Simulation summary

methylated a-SiO2 (SiOCH model) with 2.8 Si-CH3 and 1.4 OH per nm², trimethylaluminium adsorbed, A = 1.45 nm² per cell
functional: transition-state theory on optB88-vdW//r2SCAN+rVV10
remark: not checked against measurements; one patch of a glass that a learned potential made; the slab may have a lower form
Arrhenius activation energy for molecular desorption (250 °C): 0.91 eV
log10(k_des/s⁻¹) for molecular desorption at 150 °C: 7.0
log10(k_des/s⁻¹) for molecular desorption at 250 °C: 9.1
log10(k_des/s⁻¹) for molecular desorption at 350 °C: 10.5
log10(k_des/s⁻¹) for molecular desorption at 450 °C: 11.5